Crystal & Space group & Case & Functional & Remark & Result \\
\hline
AlInSb₂ & R3m, No. 160 & under biaxial strain of +1.5% in the (0001) plane, other dimensions fixed & PET-OMAD-S (machine-learned potential) & - & E(ε) − E(0) 5.059 meV/atom; avg. in-plane stress (+ = tension) 1.654 GPa \\
zincblende MgSe & - & under biaxial strain of +3% in the (001) plane, other dimensions fixed & r2SCAN & - & E(ε) − E(0) 14.75 meV/atom; avg. in-plane stress (+ = tension) 2.824 GPa \\
ZrTlLiF₆ & P312, No. 149 & under biaxial strain of -1.5% in the (0001) plane & AM05 & - & E(ε) − E(0) 1.101 meV/atom; avg. in-plane stress (+ = tension) -0.708 GPa \\
Al₂GaP₃ & P3m1, No. 156 & ε = +3% along [0001], all other strain components zero & PET-OMAD-S+D3(BJ) (machine-learned potential) & - & E(ε) − E(0) 8.818 meV/atom; uniaxial tensile stress (negative in compression) 4.680 GPa \\
AlGa₂N₃ & P3m1, No. 156 & uniaxial strain ε = -1.5% along [0001] & rVV10 & - & E(ε) − E(0) 2.989 meV/atom; uniaxial tensile stress (negative in compression) -5.390 GPa \\
AlB₄N₅ & R3m, No. 160 & under biaxial strain of +0.5% in the (0001) plane & PBEsol & - & E(ε) − E(0) 0.758 meV/atom; avg. in-plane stress (+ = tension) 3.974 GPa \\
In₄P₃Sb & Amm2, No. 38 & under biaxial strain of +1.5% in the (100) plane & SOGGA & - & E(ε) − E(0) 4.359 meV/atom; avg. in-plane stress (+ = tension) 1.700 GPa \\
GaSb & - & under biaxial strain of +1.5% in the (110) plane & r2SCAN+D4 & - & E(ε) − E(0) 4.774 meV/atom; avg. in-plane stress (+ = tension) 1.757 GPa \\
AlGa₂NP₂ & Imm2, No. 44 & under biaxial strain of -3% in the (001) plane, other dimensions fixed & N12 & - & E(ε) − E(0) 26.18 meV/atom; avg. in-plane stress (+ = tension) -9.033 GPa \\
InGa2Al2As5 & I-4m2 & +1.5% uniaxial strain along [110] & PBEsol & - & E(ε) − E(0) 1.158 meV/atom; uniaxial tensile stress (negative in compression) 1.058 GPa \\
TaLaBa₂O₆ & R-3, No. 148 & uniaxial strain ε = +0.8% along [1-100] & r2SCAN & doubtful: a reported test of magnetic order or of stability may not show what is said of it & E(ε) − E(0) -0.409 meV/atom \\
Hf2ZrTiO8 & Cmm2 & +1.2% biaxial strain in the (001) plane & PBEsol & - & E(ε) − E(0) 3.826 meV/atom; avg. in-plane stress (+ = tension) 4.193 GPa \\